- Mg2 Se5 Te1 Zn4 (Cm, monoclinic), +2% biaxial strain in the (100) plane, other dimensions held: GW (G₀W₀@r2SCAN) computed bandgap energy 2.36 eV
- S2 Se2 Sn1 V1 (P-6m2, hexagonal): r2SCAN+rVV10 (remark: doubtful: it includes the strain energy of another functional's geometry) E_form -0.46 eV/atom